Simulation summary

Bi4PO4Br (No. 12)
functional: MACE-MPA-0 (machine-learned potential)
lowest zone-centre optic mode frequency (negative when imaginary): -57.12 cm-1

TiCaO3 (No. 221), at the lattice parameters of PbTiO3
functional: r²SCAN
remark: doubtful
harmonic mean of the directional hole effective masses: 1.216 m0

GaIn3P2As2 (No. 8), -1.6% (010) biaxial strain
functional: MACE-MPA-0 (machine-learned potential)
strain energy per atom: 4.938 meV atom⁻¹
average in-plane stress (tensile positive): -1.883 GPa

MoWSnSe6 (No. 156)
functional: r2SCAN+rVV10
remark: doubtful
density of electronic states g(E) within roughly 0.2 eV on either side of the Fermi level: 0.296 states/eV per atom